Ga₂MnO₆Si (P6̄m2), pressure: 3 GPa; GGA-PBEsol; relative volume change -2.235 %
BGaN₂ (R3m), pressure: 20 GPa; r²SCAN; relative volume change -6.826 %
YScO₃ (yttrium scandium oxide) (R3̄c), pressure: 1.5 GPa; r²SCAN; relative volume change -0.909 %
MnWSb₂ (manganese tungsten antimonide) (P3̄m1), pressure: 4.5 GPa; GGA-PBE; relative volume change -6.867 %
Al₂GeO₆Zn (P6̄m2), pressure: 1.5 GPa; r²SCAN+D3(BJ); relative volume change -1.214 %
CoAlO₃ (cobalt aluminum oxide) (R3̄), pressure: 3 GPa; GGA-PBEsol; relative volume change -1.139 %
Co₇GeSi (P3m1), pressure: 6 GPa; GGA-PBE; relative volume change -2.779 %
Li₂CuAlAs₂ (lithium copper aluminum arsenide) (R3m), pressure: 10 GPa; GGA-PBEsol; relative volume change -11.45 %